DFT results

m-zirconia, complex formed by interstitial O and Zr-site Ge (O_i–Ge_Zr), charge +2, on the O site with 3 Zr at 2.05 to 2.16 Å; DFT-r2SCAN (remark: such values missed their lab check, which had only other elements); defect-induced change in the 3d binding energy of one zirconium atom 2.1 Å from the center of the defect (initial-state model, relative to the perfect crystal) 0.59 eV; defect-induced change in the 3d binding energy of one zirconium atom 2.2 Å from the center of the defect (initial-state model, relative to the perfect crystal) 0.79 eV; defect-induced change in the 3d binding energy of one zirconium atom 3.6 Å from the center of the defect (initial-state model, relative to the perfect crystal) 0.60 eV; defect-induced change in the 3d binding energy of one zirconium atom 4.0 Å from the center of the defect (initial-state model, relative to the perfect crystal) 0.49 eV
HfZrO4 (HZO) (Pc), Hf-site Rh (Rh_Hf), polar orthorhombic phase, Hf and Zr in alternate (001) planes, charge -1; DFT-r2SCAN (remark: such values missed their lab check, which had only other elements); defect-induced change in the 3d binding energy of one zirconium atom 3.1 Å from the center of the defect (initial-state model, relative to the perfect crystal) -0.14 eV; initial-state Zr 3d core-level shift (CLS) in binding energy vs. pristine bulk, mean over 2 atoms 3.4 Å from the defect centre -0.15 eV; defect-induced change in the 3d binding energy of one zirconium atom 3.6 Å from the center of the defect (initial-state model, relative to the perfect crystal) -0.22 eV; defect-induced change in the 3d binding energy of one zirconium atom 3.7 Å from the center of the defect (initial-state model, relative to the perfect crystal) -0.26 eV; defect-induced change in the 3d binding energy of one zirconium atom 4.2 Å from the center of the defect (initial-state model, relative to the perfect crystal) -0.33 eV